First-principles data

[HISS] O vacancy near the interface of SiO2 on Si3N4 (model 2), at a depth of 3.2 Å in amorphous SiO₂ from interface 1, 2-fold coordinated by Si (remark: one site in one model; the same calculation in HSE06 missed its lab check): thermodynamic charge-state transition energy (+2/0) measured from the valence band top of amorphous Si₃N₄ = 0.58 eV, thermodynamic charge-state transition energy (0/-1) measured from the valence band top of amorphous Si₃N₄ = 4.66 eV